C₁₈H₁₄Te (space group C2/c) by DFT-r2SCAN -> bandgap (r2SCAN, SOC not included) 2.54 eV
Li₇Ba₂CuN₄ (space group Imm2) by DFT-r2SCAN -> bandgap (r2SCAN, SOC not included) 0.58 eV